Simulation summary

Na2SrSnCl6 (space group R3, rhombohedral) was studied in PBEsol+U, where its calculated width of the largest electronic gap close to EF equals 3.691 eV and its calculated ε(lowest unoccupied) − ε(highest occupied) equals 3.691 eV.
Within r²SCAN, the Lu_Sc defect in LaSc2Zn (space group P4/mmm, tetragonal) (substituted fraction x = 1/16) is found to have a density of states N(E) averaged over approximately EF ± 0.4 eV of 1.127 states/eV per atom.
A (100)-oriented surface of ScFeC2 (space group P4/nmm, tetragonal) (5.0-Å-thick slab) was studied in PBEsol, where its calculated bandgap energy equals 0.00 eV.
A (11-20)-oriented surface of UHg2 (space group P6/mmm, hexagonal) (10.1-Å-thick slab) was studied in r²SCAN, where its vacuum work function equals 4.06 eV.